When a Ga atom (with a share of the trapped electrons; neighbours O at 1.86, 1.86 and 1.93 Å; nearest metal In at 2.65 Å; 1.8 Å from the defect) at an O vacancy (charge 0; the missing O was bonded to 2 In and 1 Ga; nearest metals Ga at 1.8 Å, In at 1.8 Å, In at 2.7 Å, Ga at 2.9 Å and Zn at 3.3 Å) in low-density amorphous InGaZnO₄ (5.53 g/cm³) is calculated with DFT-r2SCAN (remark: not checked against measurements; a learned potential made the glass; with the core hole its sign may differ), the initial-state Ga 1s binding-energy shift (relative to its element's mean in the defect-free film) is -0.14 eV and the initial-state Ga 1s binding-energy shift (relative to the same atom without the defect) is 0.16 eV.